According to r²SCAN, Ag2Zn3 (C2/m) has a B_0 of 104 GPa.

At the r²SCAN level, Ca3NiP4 (Immm) shows a B_0 of 70 GPa.

At the r²SCAN level, BiGaMg14 (Amm2) shows a B_0 of 41 GPa.

According to r²SCAN, GaNbSb (P4/nmm) has a B_0 of 126 GPa.